Simulation summary

Crystal, Space group, Method, Remark, Energy relative to the F-43m order [meV/atom]
NaCaIrH6, P42/mmc, optB88-vdW, -, 6.052
LiNbIrAl, P42/mmc, HISS, doubtful: it includes the strain energy of another functional's geometry, 170.2
ZrNH, P4222, SevenNet-l3i5 (machine-learned potential), -, 163.8
CaTiIrAl, P4222, optB88-vdW, doubtful: it includes the strain energy of another functional's geometry, 94.45
ZrRuCoGa, P42/mmc, r²SCAN, doubtful: it includes the strain energy of another functional's geometry, 8.350
MgHfPtZn, P4/nmm, HSE12s, doubtful: it includes the strain energy of another functional's geometry, 37.73
MgZnC, P42/mmc, LDA, doubtful: it includes the strain energy of another functional's geometry, 85.36
MgScCuZn, P42/mmc, SCAN+rVV10, doubtful: it includes the strain energy of another functional's geometry, 77.32
YScZnIn, P-43m, r²SCAN+SOC, doubtful: it includes the strain energy of another functional's geometry, -8.390
TiFeCoSi, P4222, OFR2, doubtful: it includes the strain energy of another functional's geometry, 151.9
MgIrAgIn, P42/mmc, r²SCAN, doubtful, 12.84
PdAgZnAl, P4/nmm, HSE06, doubtful: it includes the strain energy of another functional's geometry, -19.72
Sc6AlGaO, P4/nmm, HSE06, doubtful: it includes the strain energy of another functional's geometry, 0.287
ScNbMnFe, P4/nmm, MACE-MPA-0 (machine-learned potential), -, 3.534
BaSrZrTaO6, P4/nmm, HSE06, doubtful: it includes the strain energy of another functional's geometry, -3.796
TaIrGe, P4/nmm, HSE06, doubtful: it includes the strain energy of another functional's geometry, 367.6
LiZrIrSn, P-43m, LDA, doubtful: it includes the strain energy of another functional's geometry, 280.5
MgZrRuRh, P4/nmm, PET-MAD-S 1.6 (machine-learned potential), -, 37.13
TaCoNiGa, P4/nmm, HSE12s, doubtful: it includes the strain energy of another functional's geometry, -408.6
MnTaMoIr, P4/nmm, PET-OMat-S (machine-learned potential), -, 6.367
HfRuRhIn, P-43m, LDA, doubtful: it includes the strain energy of another functional's geometry, -9.186
LiZrCoPb, P42/mmc, HSE06, doubtful: it includes the strain energy of another functional's geometry, 34.94
TaCoSi, P4/nmm, PET-OMat-S (machine-learned potential), -, 482.7
NbIrCuAl, P-43m, LDA, doubtful: it includes the strain energy of another functional's geometry, 102.8